Simulation summary

Pr3Si6N11 in #100 by r2SCAN => largest longitudinal e 1.52 C/m², largest longitudinal d 5.2 pC/N, largest shear d 5.4 pC/N, size of hydrostatic d 5.1 pC/N, largest longitudinal g 47.5 mV m/N, largest thickness coupling k2 7.2 %
AgCuIn2S4 in #121 by r2SCAN => largest longitudinal e 0.31 C/m², largest longitudinal d 5.2 pC/N, largest shear d 10.2 pC/N, size of hydrostatic d 0.0 pC/N, largest longitudinal g 49.3 mV m/N, largest thickness coupling k2 0.9 %
BiGeF5 in #1 by r2SCAN => largest longitudinal e 1.56 C/m², largest longitudinal g 511 mV m/N, largest thickness coupling k2 44.8 %, largest shear thickness coupling k2 26.6 %, largest clamped film e31f 1.06 C/m²
Li2CdGeO4 in #31 by r2SCAN => largest longitudinal e 1.01 C/m², largest longitudinal d 11.8 pC/N, largest shear d 16.7 pC/N, size of hydrostatic d 0.7 pC/N, largest longitudinal g 137 mV m/N, largest thickness coupling k2 9.7 %
CaAg2GeS4 in #23 by r2SCAN => largest longitudinal e 0.64 C/m², largest longitudinal d 30.4 pC/N, largest shear d 64.4 pC/N, size of hydrostatic d 0.0 pC/N, largest longitudinal g 190 mV m/N, largest thickness coupling k2 4.8 %
Bi2Te3 in #160 by r2SCAN+rVV10 and r2SCAN => largest longitudinal e 0.32 C/m², largest longitudinal d 8.1 pC/N, largest shear d 16.0 pC/N, size of hydrostatic d 4.5 pC/N, largest longitudinal g 28.8 mV m/N, largest thickness coupling k2 0.6 %
LaMgMnSnO6 in #7 by r2SCAN+U and HSE06 => largest longitudinal e 1.20 C/m², largest longitudinal d 8.2 pC/N, largest shear d 13.0 pC/N, size of hydrostatic d 4.4 pC/N, largest longitudinal g 46.0 mV m/N, largest thickness coupling k2 4.5 %
Hf3Ni4Bi2Sb2 in #121 by r2SCAN => largest longitudinal e 0.05 C/m², largest longitudinal d 0.4 pC/N, largest shear d 1.1 pC/N, size of hydrostatic d 0.0 pC/N, largest longitudinal g 2.1 mV m/N, largest thickness coupling k2 0.0 %
ZrSeS in #156 by r2SCAN+rVV10 and r2SCAN => largest longitudinal e 0.30 C/m², largest longitudinal d 3.9 pC/N, largest shear d 7.4 pC/N, size of hydrostatic d 0.8 pC/N, largest longitudinal g 12.4 mV m/N, largest thickness coupling k2 0.2 %
gamma-SeO2 in Pmc21 by r2SCAN+rVV10 and r2SCAN => largest longitudinal e 1.09 C/m², largest longitudinal d 37.1 pC/N, largest shear d 68.2 pC/N, size of hydrostatic d 23.8 pC/N, largest longitudinal g 426 mV m/N, largest thickness coupling k2 27.9 %
YScV2O8 in #119 by r2SCAN => largest longitudinal e 0.17 C/m², largest longitudinal d 0.9 pC/N, largest shear d 4.5 pC/N, size of hydrostatic d 0.0 pC/N, largest longitudinal g 6.7 mV m/N, largest thickness coupling k2 0.1 %
NiMnTeO6 in #102 by r2SCAN+U and HSE06 => largest longitudinal e 0.13 C/m², largest longitudinal d 0.6 pC/N, largest shear d 0.7 pC/N, size of hydrostatic d 0.3 pC/N, largest longitudinal g 4.9 mV m/N, largest thickness coupling k2 0.0 %
beta-Cu2HgI4 by r2SCAN+rVV10 and r2SCAN => largest longitudinal e 0.29 C/m², largest longitudinal d 10.7 pC/N, largest shear d 20.5 pC/N, size of hydrostatic d 0.0 pC/N, largest longitudinal g 124 mV m/N, largest thickness coupling k2 2.3 %
tetragonal spinel LiZnNbO4 in P4322 by r2SCAN => largest longitudinal e 0.00 C/m², largest longitudinal d 0.0 pC/N, largest shear d 1.6 pC/N, size of hydrostatic d 0.0 pC/N, largest longitudinal g 0.0 mV m/N, largest thickness coupling k2 0.0 %
Gd3OsO7 in #38 by r2SCAN and HSE06 => largest longitudinal e 4.69 C/m², largest longitudinal d 60.1 pC/N, largest shear d 58.3 pC/N, size of hydrostatic d 36.9 pC/N, largest longitudinal g 88.5 mV m/N, largest thickness coupling k2 34.2 %
TaCoGe in #216 by r2SCAN => largest longitudinal e 0.29 C/m², largest longitudinal d 1.2 pC/N, largest shear d 2.1 pC/N, size of hydrostatic d 0.0 pC/N, largest longitudinal g 5.0 mV m/N, largest thickness coupling k2 0.1 %
Ca4BiSbO in #107 by r2SCAN+rVV10 and r2SCAN => largest longitudinal e 1.61 C/m², largest longitudinal d 26.9 pC/N, largest shear d 25.2 pC/N, size of hydrostatic d 15.4 pC/N, largest longitudinal g 108 mV m/N, largest thickness coupling k2 14.9 %
half-Heusler ZrRhBi by r2SCAN => largest longitudinal e 0.67 C/m², largest longitudinal d 6.0 pC/N, largest shear d 10.5 pC/N, size of hydrostatic d 0.0 pC/N, largest longitudinal g 27.5 mV m/N, largest thickness coupling k2 1.0 %
Bi3GaS6 in #36 by r2SCAN+rVV10 and r2SCAN => largest longitudinal e 1.43 C/m², largest longitudinal d 33.6 pC/N, largest shear d 78.9 pC/N, size of hydrostatic d 13.0 pC/N, largest longitudinal g 57.8 mV m/N, largest thickness coupling k2 3.3 %
Cu2GaBSe4 in I-4 by r2SCAN => largest longitudinal e 0.02 C/m², largest longitudinal d 0.3 pC/N, largest shear d 2.5 pC/N, size of hydrostatic d 0.0 pC/N, largest longitudinal g 3.1 mV m/N, largest thickness coupling k2 0.0 %
SrPtIrO6 in #149 by r2SCAN and HSE06 => largest longitudinal e 0.18 C/m², largest longitudinal d 2.6 pC/N, largest shear d 5.9 pC/N, size of hydrostatic d 0.0 pC/N, largest longitudinal g 20.0 mV m/N, largest thickness coupling k2 0.1 %
ZnS in #156 by r2SCAN => largest longitudinal e 0.16 C/m², largest longitudinal d 1.6 pC/N, largest shear d 2.8 pC/N, size of hydrostatic d 0.2 pC/N, largest longitudinal g 21.3 mV m/N, largest thickness coupling k2 0.2 %
KP in #19 by r2SCAN+rVV10 and r2SCAN => largest longitudinal e 0.09 C/m², size of hydrostatic d 0.0 pC/N, largest thickness coupling k2 0.3 %, largest shear thickness coupling k2 2.4 %, largest clamped film e31f 0.26 C/m², largest harvesting figure 0.84 GPa
Ta2FePdSn2 in #122 by r2SCAN => largest longitudinal e 1.36 C/m², largest longitudinal d 8.9 pC/N, largest shear d 19.0 pC/N, size of hydrostatic d 0.0 pC/N, largest longitudinal g 29.0 mV m/N, largest thickness coupling k2 2.3 %